formula & symmetry & case & method & remark & result \\
\hline
LiZn2AlSe4 & I-4 & - & HSE06 & - & average volume per atom 23.0 Å3/atom \\
trigonal S1 Se7 Ta1 W3 & P3m1, #156 & - & rev-vdW-DF2 & - & average volume per atom 20.6 Å3/atom \\
Y8Te3 & C2/m & -1% biaxial strain in the (100) plane & PET-OMAD-S (machine-learned potential) & - & average volume per atom 28.3 Å3/atom \\
tetragonal Mo1 N4 Na2 Si1 & I$\bar{4}$, #82 & (001)-plane biaxial strain: +4.5%, cell clamped out of plane & PBEsol+DMFT & - & maximum dynamically screened moment of a d shell in the paramagnetic state 0.036 Bohr magnetons; largest unscreened (instantaneous) d-shell local moment 1.654 Bohr magnetons \\
tetragonal Pt8 Sn1 & I4/mmm, #139 & - & PBEsol & - & DOS within ~0.2 eV of E$_F$ 0.986 states/eV per atom \\
hexagonal B2 Re1 & P6$_3$/mmc, #194 & - & MS-PBEl & - & DOS within ~0.4 eV of E$_F$ 0.364 states/eV per atom \\
tetragonal Co3 Ir1 Mo1 Ni3 & P$\bar{4}$m2, #115 & - & LDA & doubtful & formation energy from the elements 0.01 eV per atom \\
anti-ThCr2Si2-type Dy$_2$BiO$_2$ & - & 2.5 GPa & HSE06 & - & net spin moment 1.98 μ_B/atom \\